Calculated properties

r2SCAN meta-GGA run on Au2Mg3Zn (0001) in P-3m1 finished: surface energy = 0.87 J/m^2
r2SCAN meta-GGA run on AsB2P (101) in I-42d (remark: may be polar) finished: surface energy = 1.99 J/m^2
r2SCAN meta-GGA run on rhombohedral GaLaO3 (11-20) in R-3c finished: surface energy = 1.19 J/m^2
r2SCAN+rVV10 run on KMg5Pt2 (001) in Immm finished: surface energy = 0.70 J/m^2
r2SCAN meta-GGA run on Sb3Ti5 (10-10) in P63/mcm finished: surface energy = 1.17 J/m^2
r2SCAN meta-GGA run on La3PtSn (102) in Pnma finished: surface energy = 0.88 J/m^2
r2SCAN meta-GGA run on In2GeS in I-42d, (211) surface finished: surface energy = 0.56 J/m^2
r2SCAN+rVV10 run on Ag5Ba2S6Y (31-1) in C2/m finished: surface energy = 0.61 J/m^2
r2SCAN+rVV10 run on ScTiGe4 in Amm2, (001) surface finished: surface energy = 1.57 J/m^2
r2SCAN meta-GGA run on GeSi3Tb4 (001) in Pmm2 finished: surface energy = 1.04 J/m^2
DFT (PBEsol) run on C5Nb5Zr (20-1) in C2/m finished: surface energy = 2.09 J/m^2
r2SCAN+D4 run on Ga2I6Zr (0001) in R-3 finished: surface energy = 0.08 J/m^2